DFT results

Q: What does LDA on r2SCAN+rVV10 geometries give for an unsupported 2-cation-layer (001) slab cleaved from ferroelectric o-ZrO$_2$ (Pca21) (polar c axis, 1 F⁻ adsorbed on the positive surface and 1 O replaced by F on the negative surface per 27 Å² cell, faces labeled by the as-cut polarization) (remark: not checked against measurements; the film left that phase as it relaxed, and what it became depends on the search)?
A: The excess energy per surface area (mean of both faces, relative to the crystal and free HF and H2O at 0 K) is 0.896 J/m², the energy relative to the bulk monoclinic (P21/c) phase and free HF and H2O at 0 K is 786.2 meV per cation and the vacuum level at the polarization's positive face minus that at its negative face is 0.81 eV.

Q: What does PBEsol on r2SCAN+rVV10 geometries give for an unsupported 8-cation-layer (101) slab cleaved from ferroelectric o-Hf$_{0.5}$Zr$_{0.5}$O$_2$ (Pca21) (spontaneous polarization along c, Hf and Zr on alternating atomic planes, substitutional NH on O sites at 3 per 37 Å² of each surface) (remark: not checked against measurements; includes the effect of the field from its faces' net charge; it may have no barrier to the lower form; only metastable)?
A: The excess energy per surface area (mean of both faces, relative to the crystal and free NH3 and H2O at 0 K) is 3.211 J/m², the energy relative to the bulk monoclinic (P21/c) phase and free NH3 and H2O at 0 K is 977.2 meV per cation and the energy change from the bare film (per O replaced by NH, taking up NH3 and giving off H2O, negative if favorable) is 1.056 eV.

Task: estimate the r2SCAN on r2SCAN+rVV10 geometries result for an unsupported 8-cation-layer (011) slab cleaved from ferroelectric o-HfO$_2$ (Pca21) (P ∥ c, 1 H$_2$O(ads) per face, 37 Å² cell) (remark: not checked against measurements; includes the effect of the field from its faces' net charge).
Answer: excess energy per surface area (mean of both faces, relative to the crystal and free H2O at 0 K) 1.026 J/m² and energy relative to the bulk monoclinic (P21/c) phase and free H2O at 0 K 358.8 meV per cation